Computed values

## Ca$_{3}$SiO$_{4}$Br$_{2}$ (#2)
GAM results
m$_{e}$*: 0.39 m_0